DFT results

Within PBE0, a pair made of Ca on the Hf site and Y on the Hf site (CaHf–YHf) in m-HfO2 is found to have a binding energy of the complex (energy cost of separating the pair) for (Ca_Hf-Y_Hf)′′′ from Ca_Hf′′ + Y_Hf′ of -0.38 eV.